{"formula": "CrSi", "sg": "P21/c, No. 14", "case": "-2% uniaxial strain along [100]", "xc": "DFT (r2SCAN)", "longest distance from Si to its first shell of neighbours [Å]": 2.943, "mean transverse strain [%]": 0.592}
{"formula": "Zr2TiCo2Si3", "sg": "Cmc21, No. 36", "case": "-1% biaxial strain in the (001) plane", "xc": "DFT (r2SCAN)", "longest distance from Si to its first shell of neighbours [Å]": 2.903, "strain normal to the (001) plane [%]": 0.573}
{"formula": "SiO2", "sg": "P21/c", "case": "-1% biaxial strain in the (001) plane", "xc": "DFT (PBEsol)", "longest distance from Si to its first shell of neighbours [Å]": 1.626, "strain normal to the (001) plane [%]": -0.022}
{"formula": "Sr3SiO", "sg": "Imma, No. 74", "case": "+1% biaxial strain in the (100) plane", "xc": "hybrid DFT (HSE06)", "longest distance from Si to its first shell of neighbours [Å]": 4.034, "strain normal to the (100) plane [%]": -0.439}
{"formula": "ordered W0.75Mo0.25Si2", "sg": "Cmmm, No. 65", "case": "+3.6% biaxial strain in the (010) plane", "xc": "DFT (r2SCAN)", "longest distance from Si to its first shell of neighbours [Å]": 2.700, "strain normal to the (010) plane [%]": -1.042}
{"formula": "Hf3SiO", "sg": "Cmcm, No. 63", "case": "at 3 GPa", "xc": "DFT (r2SCAN)", "longest distance from Si to its first shell of neighbours [Å]": 2.773, "change in volume [%]": -1.631}
{"formula": "TaSi2", "sg": "C2/m, No. 12", "case": "-1% uniaxial strain along [001]", "xc": "DFT (r2SCAN)", "longest distance from Si to its first shell of neighbours [Å]": 2.808, "mean transverse strain [%]": 0.147}
{"formula": "Ru3Al2Si", "sg": "Cmmm, No. 65", "case": "+4.5% biaxial strain in the (100) plane", "xc": "DFT (r2SCAN)", "longest distance from Si to its first shell of neighbours [Å]": 2.592, "strain normal to the (100) plane [%]": -3.184}
{"formula": "Sc2MnCuSi4", "sg": "Amm2", "case": "+2.4% biaxial strain in the (001) plane", "xc": "DFT (r2SCAN)", "longest distance from Si to its first shell of neighbours [Å]": 3.076, "strain normal to the (001) plane [%]": -1.234}
{"formula": "ZrNbSiGe", "sg": "Pmmm", "xc": "DFT (r2SCAN)", "longest distance from Si to its first shell of neighbours [Å]": 2.682}
{"formula": "Ge4SiC3", "sg": "Pmm2, No. 25", "case": "at 2 GPa", "xc": "r²SCAN+rVV10", "longest distance from Si to its first shell of neighbours [Å]": 1.929, "change in volume [%]": -6.031}
{"formula": "CoPtNiSi3", "sg": "Pmm2", "case": "-3.6% uniaxial strain along [100]", "xc": "DFT (r2SCAN)", "longest distance from Si to its first shell of neighbours [Å]": 3.215, "mean transverse strain [%]": 1.837}